Simulation summary

Task: estimate the DFT-HSE06 result for the (110) surface of FePd8 in I4/mmm (11.6 Å film).
Answer: E_vac − EF 4.90 eV

Q: What does DFT-PBEsol give for a (1 0 0)-oriented tetragonal SrRuSb₂ surface in P4/nmm (d_slab = 6.5 Å)?
A: The E_vac − EF is 3.48 eV.

Q: What does HSE12s give for a (1 1 0)-oriented tetragonal RhBi₄ surface in P4/nbm (d_slab = 6.6 Å)?
A: The E_vac − EF is 4.10 eV.

Task: estimate the DFT-PBEsol result for a (11-20)-oriented rhombohedral Co₃Cu surface in R-3m (d_slab = 6.1 Å).
Answer: E_vac − EF 4.58 eV

Q: What does DFT-r2SCAN give for a (1 1 0)-oriented tetragonal MnCo₄Ga₅ surface in P4/mmm (d_slab = 5.9 Å) (remark: doubtful: the cell isn't fully relaxed)?
A: The E_vac − EF is 4.63 eV.

Task: estimate the SG4 result for the (001) surface of PtNiZn3 in C2/c (8.6 Å film).
Answer: E_vac − EF 4.72 eV

Q: What does vdW-DF3-opt2 give for a (1 0 0)-oriented tetragonal LaTi₂Ga₄ surface in I4/mmm (d_slab = 10.3 Å)?
A: The E_vac − EF is 4.44 eV.

Q: What does DFT-HSE06 give for a (1 1 0)-oriented tetragonal LaTa₂Ru₃ surface in P4/mmm (d_slab = 8.9 Å)?
A: The E_vac − EF is 3.75 eV.

Q: What does TM give for a (0 0 1)-oriented monoclinic NiCo₂Se₄ surface in C2/m (d_slab = 15.8 Å)?
A: The E_vac − EF is 5.14 eV.

Task: estimate the DFT-HSE06 result for the (001) surface of Au4Cu4Ge in I4/mmm (3.8 Å film).
Answer: E_vac − EF 4.65 eV

Task: estimate the DFT-PBEsol result for a (010) film of TaW2Mo (about 11 Å thick (on the ordered crystal's own axes), with Ru for the outermost Mo).
Answer: E_vac − EF 4.68 eV

Q: What does DFT-PBEsol give for a (0 0 1)-oriented orthorhombic BaNiGa₂ surface in Cmcm (d_slab = 3.5 Å)?
A: The E_vac − EF is 3.38 eV.

Task: estimate the DFT (LDA) result for a (1 0 0)-oriented orthorhombic UFe₂CSi surface in Cmcm (d_slab = 7.3 Å).
Answer: E_vac − EF 4.60 eV

Q: What does DFT-r2SCAN give for a (1 0 0)-oriented tetragonal YPd₇Si₂ surface in I4/mmm (d_slab = 6.0 Å)?
A: The E_vac − EF is 4.42 eV.

Task: estimate the TASK result for a (0 0 1)-oriented monoclinic Pd₂AuCu₂ surface in C2/m (d_slab = 8.6 Å).
Answer: E_vac − EF 4.05 eV

Q: What does DFT-r2SCAN give for a nanosheet of ZrNbSe₄?
A: The E_vac − EF is 5.14 eV.

Q: What does DFT-PBEsol give for a (0 1 0)-oriented orthorhombic NbFeGe surface in Pnma (d_slab = 5.7 Å)?
A: The E_vac − EF is 4.43 eV.

Q: What does DFT-PBEsol give for a (1 1 0)-oriented tetragonal MgHf₄Zn surface in P4/mmm (d_slab = 8.9 Å)?
A: The E_vac − EF is 3.96 eV.

Task: estimate the DFT-PBEsol result for the (110) surface of BaScZn2 in P4/mmm (7.5 Å film).
Answer: E_vac − EF 2.87 eV

Q: What does DFT-PBEsol give for a (11-20)-oriented rhombohedral SrGeF surface in R-3m (d_slab = 6.1 Å) (remark: doubtful)?
A: The E_vac − EF is 3.01 eV.

Q: What does DFT-PBEsol give for a (1 0 0)-oriented tetragonal LaIrPdGa₂ surface in P4/nmm (d_slab = 4.3 Å)?
A: The E_vac − EF is 3.48 eV.

Q: What does DFT-PBEsol give for the (100) surface of BaMn2C2 in I4/mmm (8.9 Å film)?
A: The E_vac − EF is 3.28 eV.

Q: What does SOGGA give for a (1 0 1)-oriented tetragonal Pd₅Cu₄ surface in I4/mmm (d_slab = 13.4 Å)?
A: The E_vac − EF is 4.89 eV.

Q: What does DFT-HSE06 give for a (0 0 1)-oriented monoclinic PdAu₂Sn₂ surface in C2/c (d_slab = 13.1 Å)?
A: The E_vac − EF is 4.53 eV.